DFT results

## a-InGaZnO4 (cooling rate 3 K/ps), O atom (bonded to 1 In, 1 Ga and 1 Zn; 3.97 Å from the defect) at an O vacancy holding one H (charge -1; as H on metal; the missing O was bonded to 2 In and 1 Zn; nearest metals In at 1.8 Å, In at 1.8 Å, Zn at 2.0 Å, Ga at 3.0 Å and Ga at 3.4 Å)
HSE06 on r2SCAN geometries results
remark: such values missed their lab check; a learned potential made the glass; metals trap two of the electrons, and in HSE06 such forms are almost never as stable as charge +1
electric quadrupole coupling constant C_Q of the O-17 nucleus: 4.98 MHz